Computed values

r²SCAN run on tetragonal TiPbO3 (P4mm), manganese-on-titanium substitution finished: Mn local moment for q = -1 (PAW sphere) = 3.61 μB, Mn local moment for q = -2 (PAW sphere) = 4.39 μB